Calculated properties

Nb3Ge/SiGe(110); r2SCAN; interfacial energy 0.473 J m-2